| compound | space group | case | theory | remark | result |
|---|---|---|---|---|---|
| Sr-Ni-Ga compound SrNi2Ga2 | Fddd, no. 70 | - | DFT-LDA | - | average DOS within approximately ±0.2 eV of the Fermi level 0.590 states/eV per atom |
| MgScTaO5 | Amm2 | N substituting for O (site 2 of 6), 1 in 30 | r2SCAN+rVV10 | doubtful: it includes the strain energy of another functional's geometry | energy of substitution 5.31 eV |
| LiTcF6 | Fm-3m | neutral H interstitial, 32-atom cell, from the pure elements | r2SCAN-L | doubtful: a missing or small moment may come from starting with too little spin, or none | formation enthalpy 2.98 eV |
| Rh-Al compound Rh5Al | - | (101) slab, thickness ≈ 11 Å, indexed as {331} in the underlying cubic cell, Co substituted for the outermost Rh | DFT (PBEsol) | - | average nearest-neighbor distance 2.512 angstrom; distance between the outermost atomic planes 9.289 angstrom; d_NN between a substituted site and the rest of the film 2.448 angstrom |